Simulation summary

| compound | symmetry | case | theory | remark | surface formation energy [J m⁻²] |
|---|---|---|---|---|---|
| Sc5S7 | C2/m, No. 12 | (20-3) face | GGA-PBEsol | - | 0.68 |
| ThFe2Al | Pmma, No. 51 | (001) face | r²SCAN | - | 1.06 |
| Na6LiBa2 | P-3m1, No. 164 | (20-21) face | r²SCAN+rVV10 | - | 0.31 |
| GdPt4In | F-43m, No. 216 | (100) face | r²SCAN | - | 1.37 |
| AgHg2GaSe4 | I-42m, No. 121 | (101) face | r²SCAN+rVV10 | perhaps lowered by a distortion | 0.36 |
| Ba2Zr3S8 | C2/m, No. 12 | (110) face | r²SCAN | - | 0.42 |
| Rh4GaGe3 | R3, No. 146 | (01-12) face | r²SCAN | - | 1.33 |
| LaGdO2 | I41/amd, No. 141 | (211) face | r²SCAN | - | 0.89 |
| Sc3CuGe3 | C2/m, No. 12 | (113) face | r²SCAN+rVV10 | - | 1.50 |
| K3Hg8In3 | Immm, No. 71 | (103) face | r²SCAN+rVV10 | perhaps lowered by a distortion | 0.50 |
| Hf5ZrN3 | C2/m, No. 12 | (10-1) face | r²SCAN | - | 2.34 |
| Bi16TiO19(SO3)7 | P1 | (01-1) surface | r²SCAN | - | 0.49 |